crystal, symmetry, system, functional, remark, result
La₃Pt₂Pd₂Ge₄, Immm, "neutral La monovacancy (V_La) (14-fold site), supercell size: 33 atoms", rev-vdW-DF2, -, density of states within about 0.4 eV of the Fermi energy 0.634 states/eV per atom
CePtIn, P6̄2m, -, BEEF-vdW, "doubtful: the average over energy may be far from the value at the Fermi level itself, and can even change the other way", density of states within about 0.4 eV of the Fermi energy 3.787 states/eV per atom
Ti₃Te, Pm3̄n, "neutral Te monovacancy (V_Te), supercell size: 32 atoms", WC, -, density of states within about 0.4 eV of the Fermi energy 1.448 states/eV per atom
Mo₃Al₂C, P4₁32, "P substituting for C (P_C), 1 of 4 replaced", r2SCAN+D3(BJ), -, density of states within about 0.4 eV of the Fermi energy 0.624 states/eV per atom
ZrTaC₂, P3m1, -, r2SCAN, -, density of states within about 0.4 eV of the Fermi energy 0.248 states/eV per atom
MgLa₂Pd₃As₄, P4̄m2, "Li substituting for Mg (Li_Mg), 1 of 4 replaced", r2SCAN, -, density of states within about 0.4 eV of the Fermi energy 0.325 states/eV per atom
BaZnGa, Pnma, "neutral Ga monovacancy (V_Ga), supercell size: 24 atoms", r2SCAN, -, density of states within about 0.4 eV of the Fermi energy 0.553 states/eV per atom
Mg₄PdBi, C2/c, "neutral Bi monovacancy (V_Bi), supercell size: 24 atoms", SG4, -, density of states within about 0.4 eV of the Fermi energy 0.371 states/eV per atom
Hf₈C₄N, R3̄m, "Zr substituting for Hf (Zr_Hf) (3-fold site), 1 of 16 replaced", r2SCAN+SOC, -, density of states within about 0.4 eV of the Fermi energy 0.346 states/eV per atom
VIr3, Pm-3m, "Mo substituting for V, 1 in 8", r2SCAN, -, density of states within about 0.4 eV of the Fermi energy 0.596 states/eV per atom
YRuPdSi₂, I4̄m2, "neutral H in an interstitial position (Hᵢ), supercell size: 25 atoms", PBEsol, -, density of states within about 0.4 eV of the Fermi energy 0.425 states/eV per atom
NbVRu₂, P4/mmm, "neutral Ru antisite on the vanadium site (Ru_V), supercell size: 32 atoms", HSE12s, -, density of states within about 0.4 eV of the Fermi energy 0.716 states/eV per atom
La₂Rh₂Pd₄B, P4/mmm, "neutral Pd monovacancy (V_Pd) (13-fold site), supercell size: 36 atoms", HSE06, -, density of states within about 0.4 eV of the Fermi energy 0.158 states/eV per atom
Au3InBi2, C2/m, "Zn substituting for In, 1 in 6", vdW-DF3-opt2, doubtful, density of states within about 0.4 eV of the Fermi energy 0.329 states/eV per atom
hexagonal MgB₂, -, "Be substituting for Mg (Be_Mg), 1 of 24 replaced", r2SCAN, -, density of states within about 0.4 eV of the Fermi energy 0.204 states/eV per atom
YCo₂In, Pmma, -, PBEsol, -, density of states within about 0.4 eV of the Fermi energy 1.174 states/eV per atom; spin polarisation of the electronic states near the Fermi level -48.71 %; largest on-site spin moment 1.367 μB
Hf₂Zr₂MoC₅, R3m, "neutral Mo antisite on the Zr site (Mo_Zr) (site 2 of 2), supercell size: 30 atoms", HSE06, -, density of states within about 0.4 eV of the Fermi energy 0.206 states/eV per atom
Hf3Pt4Si4, C2/m, -, PBEsol, -, density of states within about 0.4 eV of the Fermi energy 0.313 states/eV per atom
SrCu₂O₃, Cmmm, "F substituting for O (F_O) (3-fold site), 8.33% F-doped", r2SCAN, -, density of states within about 0.4 eV of the Fermi energy 0.300 states/eV per atom
Hf₆MnSn₂, P6̄2m, "Ga substituting for Sn (Ga_Sn), 1 of 6 replaced", LDA, -, density of states within about 0.4 eV of the Fermi energy 0.903 states/eV per atom
BaGa, P6₃/mmc, "neutral Ga antisite on the Ba site (Ga_Ba), supercell size: 24 atoms", SCAN, doubtful, density of states within about 0.4 eV of the Fermi energy 0.733 states/eV per atom
Ti3Ta2NbRu6, Fmm2, -, PBEsol, -, density of states within about 0.4 eV of the Fermi energy 1.099 states/eV per atom
Pt₃GaO₈, R3̄m, "Ge substituting for Ga (Ge_Ga), 1 of 4 replaced", rVV10, -, density of states within about 0.4 eV of the Fermi energy 0.603 states/eV per atom
NbNiGe, Pnma, -, optB86b-vdW, -, density of states within about 0.4 eV of the Fermi energy 0.625 states/eV per atom
Nb₅Ir₄Rh, P4/mmm, "Pd substituting for Rh (Pd_Rh), 1 of 4 replaced", r2SCAN, -, density of states within about 0.4 eV of the Fermi energy 0.773 states/eV per atom
ZrTi3NbN5, R3m, -, HSE06, -, density of states within about 0.4 eV of the Fermi energy 0.333 states/eV per atom
UCuAs2, P4/nmm, "Li substituting for Cu, 1 in 8", r2SCAN, -, density of states within about 0.4 eV of the Fermi energy 0.688 states/eV per atom; spin polarisation of the electronic states near the Fermi level 75.72 %; total spin magnetic moment of the cell 19.33 μB; largest on-site spin moment 2.335 μB
TiCo₄Pt, F4̄3m, "neutral Co monovacancy (V_Co), supercell size: 24 atoms", PBEsol, doubtful, density of states within about 0.4 eV of the Fermi energy 1.234 states/eV per atom; spin polarisation of the electronic states near the Fermi level -57.73 %; total spin magnetic moment of the cell 20.69 μB; largest on-site spin moment 1.542 μB
CaMg₂Ir, Cmcm, -, optB88-vdW, -, density of states within about 0.4 eV of the Fermi energy 0.425 states/eV per atom
Sn₃Ge₈C₃, Cm, -, r2SCAN, -, density of states within about 0.4 eV of the Fermi energy 0.101 states/eV per atom
Sc5Co2Te, Fmmm, "V substituting for Sc (4-fold site), 1 in 20", PBEsol, -, density of states within about 0.4 eV of the Fermi energy 0.974 states/eV per atom
ordered Ba₀.₅Sr₀.₅Hg₂, F4̄3m, -, PBEsol, -, density of states within about 0.4 eV of the Fermi energy 0.661 states/eV per atom